Q: What does PBEsol give for BaZrPI (space group R3m, #160)?
A: The average volume per atom is 28 Å³/atom.

Q: What does r2SCAN give for Sc₂Pd₃Ag (space group P4mm, #99)?
A: The ΔEf is -0.7 eV atom⁻¹.

Q: What does OFR2 give for Co₂Pt₇ (space group P3̄1m, #162)?
A: The ΔEf is -0.1 eV atom⁻¹.

Task: estimate the SevenNet-l3i5 (machine-learned potential) result for NiPb₄ (space group P3₁21, #152).
Answer: ΔEf 0.0 eV atom⁻¹

Q: What does PBEsol give for ε-Fe2N-type ditungsten carbide (-1% equibiaxial strain in (112̄0))?
A: The average volume per atom is 12 Å³/atom.

Task: estimate the HSE12s result for ordered Cd₀.₅Mg₀.₅Se (space group Cmc2₁, #36).
Answer: theoretical minimum direct energy gap 1.609 eV

Task: estimate the r2SCAN result for Co2BiAsS2 (space group P21).
Answer: ΔEf -0.3 eV atom⁻¹

Task: estimate the HSE06+D3 result for In₃GaSe₃S (space group Cm, #8).
Answer: average volume per atom 28 Å³/atom

Task: estimate the HSE06 result for Zn₇S₅SeTe (space group R3m, #160).
Answer: theoretical minimum direct energy gap 1.208 eV

Task: estimate the HSE06 result for ZrVSi (space group P6̄2m, #189) (using the ZrTiSi cell parameters).
Answer: theoretical electronic band gap 0.0 eV

Task: estimate the WC result for La₆TiNbBi₁₀ (space group P3̄1m, #162).
Answer: electronic DOS in a window of about ±0.4 eV centered on the Fermi energy 0.588 states/eV per atom

Q: What does PET-MAD-S 1.6+D3(BJ) (machine-learned potential) give for C₂H₆N₄Se₂ (space group P2₁/c, #14) (P = 4.5 GPa) (remark: doubtful: it relaxed to a cell whose proportions differ from the given one's by over 8%)?
A: The lowest Γ-point phonon frequency excluding acoustic modes (imaginary reported as negative) is 72.63 cm^-1.

Task: estimate the WC result for Co3Ru7 (space group C2/m) (on the lattice of Co3Ni7).
Answer: electronic DOS in a window of about ±0.2 eV centered on the Fermi energy 0.827 states/eV per atom

Q: What does HSE06 give for In2CS (space group I-42d)?
A: The lattice parameter along the a axis is 5.550 Å, the cell parameter along the c axis is 10.70 Å, the D_calc is 5.513 g/cm3, the mean nearest-neighbor separation is 2.283 Å, the distance from indium to the closest atom in its first coordination shell is 2.171 Å and the maximum distance from In to its first-shell neighbors is 2.171 Å.

Task: estimate the HSE06 result for PbSnHgSe3 (space group Imm2).
Answer: electronic DOS in a window of about ±0.2 eV centered on the Fermi energy 0.128 states/eV per atom

Task: estimate the HISS result for C₁₃H₁₀N₄O₅ (space group C2, #5) (+3% equibiaxial strain in (010)).
Answer: CBM effective mass 3.71 m0